DFT results

We ran PBEsol ΔSCF on r2SCAN+rVV10 geometries on a surface Ni atom (bonded to 5 Si, and to C and Ni of the adsorbate; 0.3 Å above the adsorbate-free surface's top heavy atom) beside intact adsorbed Ni(CO)4 on pristine NiSi(010) in the Pnma setting with b as the smallest lattice parameter (coverage = 0.89/nm2) (remark: its lab check passed, but had no case like this; the thin slab distorts; the surface is metastable, as it has a lower form; partly dissociated, with a bond stretched by over 18%; at best metastable, as a reacted form is lower) and found that its binding energy offset of the nickel 2p3/2 photoemission peak from the substrate's own peak is -0.30 eV.